Formula, Space group, System, Functional, Remark, Result
rock-salt ScSe, -, -0.75% equibiaxial strain in (110), WC+SOC, -, density of electronic states g(E) within roughly 0.2 eV on either side of the Fermi level 0.623 states/eV per atom; average Fermi velocity 6.401 10⁵ m/s
Ir₄YMg, #216, -, PBEsol, -, atomic volume 16.9 Å³ per atom
SnGeSi6, Pmm2, +4.5% shear strain between [010] and [001], PBEsol, doubtful: the gap is so narrow that the bands may be crossed or inverted, calculated minimum direct band gap 0.272 eV
Sn₂YAg, #123, keeping the MgYSn₂ lattice, PBEsol, -, lowest ω_opt(Γ) (< 0 if imaginary) 57.65 cm⁻¹